First-principles data

| Compound | Space group | Functional | V/N [A^3/atom] |
|---|---|---|---|
| Li2NiPdH6 | Fm-3m | DFT-r2SCAN | 8 |